First-principles data

LiCd2GaO4 (I-42m), on the lattice of LiZn2GaO4 / mBJ / theoretical lowest direct bandgap: 2.868 eV